formula  case  functional  remark  result
reaction TiCpCl* → Ti(Cp)* + Cl* on Al-terminated Al3Ti(110)  -  rev-vdW-DF2  this method puts whole depositions too far uphill  ΔEr (each adsorbed species calculated separately) 0.14 eV
gas-phase reaction SiH3N(CH3)2 + Zn(C2H5)2 → SiH2(CH2CH3)(N(CH3)2) + ZnH(C2H5)  -  ωB97M-V//ωB97X-D3(BJ)  not checked against measurements  enthalpy of reaction at 298 K -33.2 kJ/mol; Gibbs free energy change for the reaction at 100 °C and 1 bar -28.9 kJ/mol; Gibbs free energy change for the reaction at 200 °C and 1 bar -28.2 kJ/mol; Gibbs free energy change for the reaction at 300 °C and 1 bar -27.5 kJ/mol; Gibbs free energy change for the reaction at 400 °C and 1 bar -26.9 kJ/mol
amorphous InGaZnO4 (cooled at 270 K/ps)  Zn atom (bonded to 4 O at 1.93 to 2.18 Å), defect-free, quenched sample 4  HSE06 on r²SCAN geometries  such values missed their lab check; a learned potential made the glass  electric quadrupole interaction constant C_Q(⁶⁷Zn) 26.5 MHz
surface dissociation step AlH(CH3)Cl* + * → Al(CH3)Cl* + H* on Al/Co-terminated CoAl(110)  -  RPBE//rev-vdW-DF2  this method puts whole depositions too far uphill  ΔEr (each adsorbed species calculated separately) -0.11 eV